Calculated properties

LuMoO4Br (space group P-1), +1.6% uniaxial strain along [001] | r²SCAN | lowest optical phonon frequency at Γ (imaginary shown as negative): 52.93 cm^-1
intermetallic ZrAuCuAl (space group F-43m), on the lattice of ZrNiCuAl | HSE | lowest optical phonon frequency at Γ (imaginary shown as negative): 141.4 cm^-1
ZrSi2C3 (space group Imm2) | PET-OMat-S (machine-learned potential) | lowest optical phonon frequency at Γ (imaginary shown as negative): 181.1 cm^-1
BiSBr (space group P21/m), +1.6% biaxial strain in the (100) plane | r2SCAN+D3(BJ) | lowest optical phonon frequency at Γ (imaginary shown as negative): 37.81 cm^-1